First-principles data

r2SCAN+rVV10 run on H-passivated Si(001)-2×1, band of the scissor of SiH2 bonded to two Si (2 modes per cell) at the reacting site before the step H* + H* → H2(g) (with both atoms from the first of two neighbouring top atoms that aren't dimerised (SiH-H and SiH-H); each site atom also has an outer H), 2.4 nm² supercell finished: intensity-weighted band center in the harmonic approximation = 912 cm^-1, harmonic frequency of the deuterated isotopologue (D replacing H) = 658 cm^-1